r2SCAN+SOC predicts that Hf2ScCu3Al6 [C2/m] has a ΔHf of -0.39 eV/atom.
DFT (r2SCAN) predicts that ordered SrMo0.5W0.5O4 [I-4] has a ΔHf of -2.85 eV/atom.
DFT-LDA gives Cu2CdSnSeTe3 [Cm] a ΔHf of -0.19 eV/atom.
PET-MAD-S 1.6 (machine-learned potential) gives GaAsSSe3 [P1] a ΔHf of -0.31 eV/atom.
DFT-LDA gives GaAl2BSb4 [Amm2] a ΔHf of 0.08 eV/atom.
N12 gives Ti2WAl3 [Cmmm] a ΔHf of -0.30 eV/atom.
DFT (PBEsol) predicts that PtPbF6 [R-3] has a ΔHf of -1.77 eV/atom.
PET-OMAD-S (machine-learned potential) predicts that Ge8SiC [Imm2] has a ΔHf of 0.24 eV/atom.
r2SCAN+rVV10+SOC predicts that In4AlAs4Sb [R3m] has a ΔHf of -0.33 eV/atom.
OFR2 predicts that Ni4BC [P4/mmm] has a ΔHf of -0.05 eV/atom.
hybrid DFT (HSE06) gives La3In2 [Immm] a ΔHf of -0.54 eV/atom.
When GeO2 (P3121) is measured, the formation enthalpy is -551 kJ/mol (hexagonal, 298 K). SCAN predicts that quartz-type GeO2 (remark: doubtful: it includes the strain energy of another functional's geometry) has a ΔHf of -1.78 eV/atom.
hybrid DFT (HSE06) predicts that BaAu3Ga2 [P6/mmm] has a ΔHf of -0.48 eV/atom.
PET-OMat-S (machine-learned potential) gives Ag4CuNCl2 [Immm] a ΔHf of 0.00 eV/atom.
DFT-LDA predicts that RbGaTe2 [I4/mcm] has a ΔHf of -0.70 eV/atom.
DFT (r2SCAN) gives Mn3FeAl4 [P4/mmm] (remark: doubtful: it relaxed to a cell whose proportions differ from the given one's by over 8%) a ΔHf of -0.28 eV/atom.
GAM gives ordered In0.6Ga0.4As0.4Sb0.6 [R3m] a ΔHf of -0.12 eV/atom.
DFT (PBEsol) predicts that ordered Hg0.25Cd0.75O [Pmmm] has a ΔHf of -0.85 eV/atom.
hybrid DFT (HSE06) predicts that BaWO3 [Pm-3m] has a ΔHf of -2.30 eV/atom.
PET-OMat-S (machine-learned potential) predicts that ordered Li0.5Na0.5AlS2 [I-4] has a ΔHf of -1.24 eV/atom.
DFT (PBEsol) gives Zr2CoNi [P2_1/m] a ΔHf of -0.43 eV/atom.
r2SCAN+SOC gives W2VSi2C5 [P3m1] a ΔHf of 0.18 eV/atom.
AM05 predicts that Ta3Mo3Pt2 [R32] has a ΔHf of -0.32 eV/atom.
MACE-MPA-0 (machine-learned potential) gives CoRh3Fe2Ga2 [Fmmm] a ΔHf of -0.34 eV/atom.
DFT-LDA predicts that Ba2AuAs [Fm-3m] has a ΔHf of -0.95 eV/atom.
DFT (r2SCAN) gives HfTi2Cu2NiAl3 [Amm2] a ΔHf of -0.46 eV/atom.
hybrid DFT (HSE06) predicts that Ag2GaBS4 [I-4] has a ΔHf of -0.49 eV/atom.
hybrid DFT (HSE06) predicts that CaAl2S4 [I422] has a ΔHf of -1.54 eV/atom.
HSE06+D3(BJ) gives ordered BiPTe2I0.5Br1.5 [Cm] a ΔHf of -0.32 eV/atom.
SCAN predicts that BeCd4Se5 [I-4] (remark: doubtful: it includes the strain energy of another functional's geometry) has a ΔHf of -0.72 eV/atom.
DFT (PBEsol) predicts that Ga4AlN3As2 [Imm2] has a ΔHf of -0.41 eV/atom.
hybrid DFT (HSE06) gives NaRhSe2 [R3m] a ΔHf of -0.85 eV/atom.